Ti4C3O (R-3m), neutral Ti vacancy (next to 3 C and 3 O), 32-atom cell
functional: r2SCAN meta-GGA
average outward breathing displacement of the defect's nearest neighbours: 0.103 Å
maximum displacement of a host atom from its unrelaxed position: 0.154 Å

Ti2ZnO (P21/m, no. 11), neutral Zn vacancy, 32-atom cell
functional: r2SCAN meta-GGA
average outward breathing displacement of the defect's nearest neighbours: -0.074 Å
maximum displacement of a host atom from its unrelaxed position: 0.251 Å

Pd14SnSb (P4/mmm), neutral Pd vacancy (site 3 of 5), 32-atom cell
functional: r2SCAN meta-GGA
average outward breathing displacement of the defect's nearest neighbours: -0.053 Å
maximum displacement of a host atom from its unrelaxed position: 0.068 Å

In4Ga2As3Sb3 (P1, no. 1), neutral In-on-As antisite (site 3 of 3), 36-atom cell
functional: r2SCAN meta-GGA
average outward breathing displacement of the defect's nearest neighbours: 0.105 Å
maximum displacement of a host atom from its unrelaxed position: 0.216 Å

Cs2Ag2HfSe4 (C222, no. 21), neutral Hf vacancy, 36-atom cell
functional: r2SCAN meta-GGA
average outward breathing displacement of the defect's nearest neighbours: -0.279 Å
maximum displacement of a host atom from its unrelaxed position: 1.107 Å

In6GaSb7 (P1, no. 1), neutral Sb-on-In antisite (site 6 of 6), 28-atom cell
functional: r2SCAN meta-GGA
average outward breathing displacement of the defect's nearest neighbours: 0.130 Å
maximum displacement of a host atom from its unrelaxed position: 0.167 Å

A15 Nb3Sb, neutral Sb-on-Nb antisite, 32-atom cell
functional: r2SCAN meta-GGA
average outward breathing displacement of the defect's nearest neighbours: 0.044 Å
maximum displacement of a host atom from its unrelaxed position: 0.124 Å

strontium iron niobate (P21/c, no. 14), neutral Nb-on-Fe antisite, 40-atom cell
functional: r2SCAN meta-GGA
remark: not the ground state
average outward breathing displacement of the defect's nearest neighbours: -0.034 Å
maximum displacement of a host atom from its unrelaxed position: 0.112 Å

Ag3MnP2O8 (P-1, no. 2), neutral O vacancy (site 4 of 4), 42-atom cell
functional: HSE06 hybrid DFT
average outward breathing displacement of the defect's nearest neighbours: 0.044 Å
maximum displacement of a host atom from its unrelaxed position: 1.166 Å

HfZrS2Se2 (P21/m, no. 11), neutral Hf vacancy, 24-atom cell
functional: HSE06+D3
average outward breathing displacement of the defect's nearest neighbours: -0.242 Å
maximum displacement of a host atom from its unrelaxed position: 1.836 Å

LaZrGe (P4/nmm, no. 129), neutral Ge vacancy, 24-atom cell
functional: r2SCAN meta-GGA
average outward breathing displacement of the defect's nearest neighbours: 0.037 Å
maximum displacement of a host atom from its unrelaxed position: 0.075 Å

Hf2TaNb3C6 (P-3m1), neutral Hf vacancy, 36-atom cell
functional: r2SCAN meta-GGA
average outward breathing displacement of the defect's nearest neighbours: 0.077 Å
maximum displacement of a host atom from its unrelaxed position: 0.083 Å

HfTi2NbN4 (P4mm, no. 99), neutral Ti-on-Nb antisite, 32-atom cell
functional: r2SCAN meta-GGA
average outward breathing displacement of the defect's nearest neighbours: -0.051 Å
maximum displacement of a host atom from its unrelaxed position: 0.058 Å

W3RhB3 (Cmcm), neutral W vacancy (4-fold site), 42-atom cell
functional: r2SCAN meta-GGA
average outward breathing displacement of the defect's nearest neighbours: -0.080 Å
maximum displacement of a host atom from its unrelaxed position: 0.101 Å

Ga2Al4AsSb5 (P3m1, no. 156), neutral Sb vacancy (site 2 of 5), 36-atom cell
functional: r2SCAN meta-GGA
average outward breathing displacement of the defect's nearest neighbours: -0.375 Å
maximum displacement of a host atom from its unrelaxed position: 0.815 Å

VW2B2 (P4/mbm), neutral W vacancy, 30-atom cell
functional: r2SCAN meta-GGA
average outward breathing displacement of the defect's nearest neighbours: -0.030 Å
maximum displacement of a host atom from its unrelaxed position: 0.055 Å